With PBEsol, we obtain for BaMgAg2P2O8 in P-3, No. 147 (remark: without LO-TO splitting) a highest optical phonon frequency at Γ of 1060 cm-1.
With WC, we obtain for SrLaInO4 in I4mm (remark: without LO-TO splitting) a highest optical phonon frequency at Γ of 707 cm-1.
With PET-OMat-S (machine-learned potential), we obtain for Co4Pd3Fe2 in C2/m, No. 12 (remark: without LO-TO splitting) a highest optical phonon frequency at Γ of 237 cm-1.
Calculations on Ti4Pd4AgAu3 in Imm2, No. 44 with PET-OMat-S (machine-learned potential) (remark: without LO-TO splitting) yield a highest optical phonon frequency at Γ of 236 cm-1.
With HISS, we obtain for Co2B3 in P63/mmc (remark: without LO-TO splitting) a highest optical phonon frequency at Γ of 760 cm-1.
Calculations on Ag2CuSbTe4 in I-4, No. 82 with PET-MAD-S 1.6 (machine-learned potential) (remark: without LO-TO splitting) yield a highest optical phonon frequency at Γ of 174 cm-1.
With MACE-MPA-0 (machine-learned potential), we obtain for BaCaCu8Sb4 in C2/m, No. 12 (remark: without LO-TO splitting) a highest optical phonon frequency at Γ of 217 cm-1.
With r²SCAN+D3(BJ), we obtain for CBr4N2S3 in Pna21, No. 33 (at p = 2 GPa) (remark: without LO-TO splitting) a highest optical phonon frequency at Γ of 1343 cm-1.